* monoclinic Li5Sn2Ni5O12 (space group C2): PBE+U highest spin moment of any atom 1.760 μB
* rhombohedral Mn2ZrPbO6 (space group R3), cell parameters taken from Mn2ZrSnO6: PBEsol highest spin moment of any atom 4.173 μB
* YNdO3 (space group P3m1), at 8 GPa: PBE (remark: doubtful: the cells may be in different spin or electronic states, so their differences needn't come from the stated change) highest spin moment of any atom 2.813 μB
* ScFeCl6, 2D sheet: PBE highest spin moment of any atom 3.842 μB
* FeCoF4 (space group Cmmm), -2.4% uniaxial strain along [010]: HSE06 highest spin moment of any atom 3.731 μB
* rhombohedral K2ReCl3Br3 (space group R3m), shear strain of +3% between the [0001] and [1-100] directions: HSE06@PBE highest spin moment of any atom 2.204 μB
* monoclinic SrV2GeO6 (space group Cc): r2SCAN highest spin moment of any atom 2.000 μB
* CdCu3SnSiO8 (space group R3m), -3% biaxial strain in the (0001) plane, other dimensions held: HSE06 highest spin moment of any atom 0.750 μB